Simulation summary

formula  space group  functional  result
P2S3  Pnma  rVV10  hole effective mass (harmonic mean over directions) 0.714 m₀
tetragonal Ag2Si  P4/nmm  vdW-DF3-opt1  volume per atom 17.1 Å³ per atom